Compound & Symmetry & Case & Functional & Bulk modulus [GPa] & measured \\
\hline
La2Au6Zn & P-3m1 & - & DFT-PBEsol & 106 & - \\
Ni2Cu3Au3 & P2/m & - & EAM (force field) & 124 & - \\
SrPdF6 & R-3 & - & DFT-PBEsol & 16 & - \\
MoTeSe & Pmn2₁ & - & DFT (LDA) & 118 & - \\
Ti₅Cu₄Al & P4/mmm & lattice fixed to that of Ti₅Ru₄Al & DFT-PBEsol & 136 & - \\
Ba₂In₆Cd & P-3m1 & - & MACE-MPA-0 (machine-learned potential) & 30 & - \\
LaNiRuGe₂ & P4/nmm & - & PET-OMat-S (machine-learned potential) & 115 & - \\
Ir7Ni & Fm-3m & - & SevenNet-0 (machine-learned potential) & 333 & - \\
MgCdHgS₃ & C222₁ & - & SG4 & 59 & - \\
MoCoGaC & P-3m1 & - & DFT-PBEsol & 205 & - \\
Fe₂Ni₉Pb & P4/mmm & lattice fixed to that of Fe₂Ni₉Ge & DFT-r2SCAN & 262 & - \\
La3ScPt4 & P4/mmm & on the lattice of Ca3ScPt4 & DFT-PBEsol & 164 & - \\
Al₉Y₃N₂ & P-3m1 & - & DFT-HSE06 & 86 & - \\
TaCo₃ & Pmmn & - & DFT-PBEsol & 236 & - \\
CuBi₂O₆ & C2 & - & MACE-MPA-0 (machine-learned potential) & 60 & - \\
FeCo₄Ni₄ & I4/mmm & - & PET-OMat-S (machine-learned potential) & 182 & - \\
BaAg2Ga & R-3m & - & vdW-DF-C09 & 51 & - \\
Ta₃Ni & Pm-3n & - & EAM (force field) & 139 & - \\
Hg₃Zn₃S₂Se₄ & P3m1 & - & DFT-PBEsol & 60 & - \\
ZrNi7 & P-6m2 & on the lattice of NbNi7 & DFT-PBEsol & 236 & - \\
ordered In₀.₂₅Al₀.₇₅As₀.₂₅Sb₀.₇₅ & P3m1 & - & PET-OMat-S (machine-learned potential) & 48 & - \\
B₂AsBi & R3m & - & PET-MAD-S 1.6 (machine-learned potential) & 102 & - \\
ordered Mg₀.₂Zn₀.₈S₀.₆Se₀.₄ & Imm2 & - & DFT-PBEsol & 68 & - \\
MoNbS₄ & Pmmn & lattice fixed to that of MoReS₄ & rVV10 & 64 & - \\
PbAg₂GeS₃Se & P2₁ & - & PET-OMat-S (machine-learned potential) & 27 & - \\
TiPd₂O₆ & P-31m & lattice fixed to that of ZrPd₂O₆ & MACE-MPA-0+D3(BJ) (machine-learned potential) & 135 & - \\
ordered In₀.₂₅Al₀.₇₅As & I4/mmm & - & DFT-PBEsol & 84 & - \\
Ga₇P₅Sb₂ & R3m & - & GFN1-xTB (tight binding) & 65 & - \\
Y₄AsC₂Se & P2/m & - & DFT-r2SCAN & 102 & - \\
rock-salt indium(II) telluride & - & - & MACE-MPA-0 (machine-learned potential) & 36 & bulk modulus 69.7 GPa (6-coordinate) \\
Cd₆SSe₂Te₃ & C2/m & - & PET-MAD-S 1.6 (machine-learned potential) & 59 & - \\
Sc2Sn3 & Immm & - & PET-MAD-S 1.6 (machine-learned potential) & 72 & - \\